DFT results

Calculations on orthorhombic Y3Ni4Zn4 intermetallic (No. 71) with r²SCAN yield a Ni–Ni nearest-neighbor distance of 2.38 Å, a NN Ni–Zn separation of 2.46 Å and a NN Y–Ni separation of 2.85 Å.